Computed values

reaction Ru(EtCp)(dmpd)* → Ru(CH3C(CH2)CC(CH2)CH3)(EtCp)* + H* on Ru(10-11), dmpd: 2,4-dimethylpentadienyl; optB88-vdW//rev-vdW-DF2 (remark: this method puts whole depositions too far uphill); ΔE_rxn (species adsorbed separately) -2.87 eV